Calculated properties

r²SCAN+rVV10 gives cubic IrGd₄Te₃ [#217] a magnetic moment per atom of 0.0 μB/atom.

r²SCANh gives K15N16O16ClF32 [Cm] a magnetic moment per atom of 0.0 μB/atom.

r2SCAN predicts that rhombohedral DyBO₃ [#167] (remark: 4f moments left out) has a magnetic moment per atom of 0.0 μB/atom.

r2SCAN predicts that cubic Ru₂ScY [#225] has a magnetic moment per atom of 0.0 μB/atom.

r²SCAN+rVV10 gives trigonal Ge₄Te₃Se₄ [#147] a magnetic moment per atom of 0.0 μB/atom.

r²SCAN+U+rVV10 gives tetragonal NiPb₂F₆ [#138] a magnetic moment per atom of 0.0 μB/atom.

r²SCAN+rVV10 gives orthorhombic ZrCs₂O₃ [#67] a magnetic moment per atom of 0.0 μB/atom.

r²SCAN+rVV10 gives orthorhombic AlY₃O₆ [#36] a magnetic moment per atom of 0.0 μB/atom.

PBEsol gives Ni2TaSi [P63/mmc] a magnetic moment per atom of 0.0 μB/atom.

r²SCAN+rVV10 predicts that orthorhombic Ta₂ZrC₃ [#71] has a magnetic moment per atom of 0.0 μB/atom.

r2SCAN gives cubic Ni₃Lu [#221] a magnetic moment per atom of 0.1 μB/atom.

r2SCAN gives rhombohedral TlInB₂O₆ [#155] a magnetic moment per atom of 0.0 μB/atom.